Task: estimate the rev-vdW-DF2 result for the bond-breaking step RuF5* → RuF4* + F* on fluorine-precovered ruthenium (0001), 11.8 F nm⁻² (1.02 nm² surface supercell) (remark: the barrier may be too high, as the path starts above the reactants' lowest state).
Answer: TS Ru···F distance (bond cleavage) 2.38 Å, magnitude of the TS imaginary frequency with the slab atoms held fixed 142 1/cm, net Bader charge of the adsorbate at the transition state -0.88 e and ZPE correction to Ea,fwd -0.05 eV